Calculated properties

RPBE run on Rh-doped Σ3 (111)[11̄0] symmetric tilt grain boundary of fcc Cu, 1 solute atom per 0.66 nm² (remark: only its sign in r2SCAN was checked against measurements) finished: change in Griffith work of interfacial separation per solute atom (Rice-Wang, negative if embrittling), solute at the energetically preferred site on either fracture surface = 0.06 eV